Calculated properties

| formula | symmetry | system | theory | result |
|---|---|---|---|---|
| Ga₂STe₂ | C2/m, monoclinic | +1.2% shear strain between [001] and [010] | HSE06+D3(BJ) | theoretical bandgap energy 1.60 eV |
| NaCl-type CdSe | - | +3.6% shear strain between [110] and [001] | HSE06 | strain energy per atom 2.886 meV atom⁻¹; τ_shear 1.112 GPa |